Within DFT (r2SCAN), rhombohedral YbIn₂P₂ (R-3m) is found to have a L* of 65, an a* value of 0.00, a b* value of -7 and a C* value in CIELAB color space of 7.

Within DFT (r2SCAN), monoclinic Ta₂Se₂S (P2₁/m) is found to have a L* of 67, an a* value of -1, a b* value of 0.00 and a C* value in CIELAB color space of 1.

SrCaN (C2/m) was studied in r²SCAN+rVV10, where its L* equals 52, its a* value equals 3, its b* value equals -5 and its C* value in CIELAB color space equals 6.

GdRh3B2 (P6/mmm) was studied in DFT (r2SCAN), where its L* equals 76, its a* value equals 3, its b* value equals 6 and its C* value in CIELAB color space equals 7.

tetragonal La₂Cu (I4/mmm) was studied in DFT (r2SCAN), where its L* equals 83, its a* value equals 0.00, its b* value equals 4 and its C* value in CIELAB color space equals 4.

orthorhombic Mg₅PdAg₂ (Pbam) was studied in DFT (r2SCAN), where its L* equals 91, its a* value equals 0.00, its b* value equals 4 and its C* value in CIELAB color space equals 4.

Within DFT (r2SCAN), tetragonal Y₂AgGa₈ (P4/mmm) is found to have a L* of 87, an a* value of -1, a b* value of 0.00 and a C* value in CIELAB color space of 1.

Within DFT (r2SCAN), EuOsRhSi2 (I-4m2) is found to have a L* of 73, an a* value of 1, a b* value of -1 and a C* value in CIELAB color space of 2.

Y4SnAsS2 (Imma) was studied in DFT (r2SCAN), where its L* equals 64, its a* value equals 1, its b* value equals -2 and its C* value in CIELAB color space equals 2.

La2GaAl3 (Fmmm) was studied in DFT (r2SCAN), where its L* equals 74, its a* value equals 0.00, its b* value equals -3 and its C* value in CIELAB color space equals 3.

hexagonal GdPtP (P-6m2) was studied in DFT (r2SCAN), where its L* equals 71, its a* value equals 3, its b* value equals 6 and its C* value in CIELAB color space equals 7.

Within DFT (r2SCAN), orthorhombic Ta₃GeB (Cmcm) is found to have a L* of 76, an a* value of 1, a b* value of 4 and a C* value in CIELAB color space of 4.

Sc2Pd3Ga2 (C2/m) was studied in DFT (r2SCAN), where its L* equals 75, its a* value equals 5, its b* value equals 4 and its C* value in CIELAB color space equals 7.

cubic Laves phase MgZn₂ was studied in DFT (r2SCAN), where its L* equals 92, its a* value equals -1, its b* value equals -1 and its C* value in CIELAB color space equals 2.

Within DFT (r2SCAN), orthorhombic Hf₃Co₂Cu (Cmmm) is found to have a L* of 72, an a* value of 2, a b* value of 0.00 and a C* value in CIELAB color space of 2.

monoclinic LaIrZn₁₁ (C2/m) was studied in DFT (r2SCAN), where its L* equals 81, its a* value equals 1, its b* value equals -1 and its C* value in CIELAB color space equals 1.

hexagonal Zr₆CoGe₂ (P-62m) was studied in DFT (r2SCAN), where its L* equals 78, its a* value equals -2, its b* value equals 3 and its C* value in CIELAB color space equals 4.

monoclinic Mg₂Pd₈Sb (C2/m) was studied in DFT (r2SCAN), where its L* equals 81, its a* value equals 0.00, its b* value equals 5 and its C* value in CIELAB color space equals 5.

Ca2Ag5Zn12 (R-3m) was studied in DFT (r2SCAN), where its L* equals 89, its a* value equals 1, its b* value equals 4 and its C* value in CIELAB color space equals 4.

tetragonal CaNi₄Si₂ (P4₂/mnm) was studied in DFT (r2SCAN), where its L* equals 81, its a* value equals 0.00, its b* value equals 6 and its C* value in CIELAB color space equals 6.

Within DFT (r2SCAN), triclinic Zr₆CuO (P-1) is found to have a L* of 79, an a* value of 1, a b* value of 1 and a C* value in CIELAB color space of 1.

Within DFT (r2SCAN), tetragonal Ti₅Mo₄In (P4/mmm) is found to have a L* of 77, an a* value of 1, a b* value of 0.00 and a C* value in CIELAB color space of 1.

Within DFT (r2SCAN), tetragonal TiW₂B₂ (P4/mbm) is found to have a L* of 80, an a* value of -2, a b* value of 4 and a C* value in CIELAB color space of 5.

tetragonal Mg₄PdPt₁₅ (P4/mmm) was studied in DFT (r2SCAN), where its L* equals 85, its a* value equals 1, its b* value equals 3 and its C* value in CIELAB color space equals 3.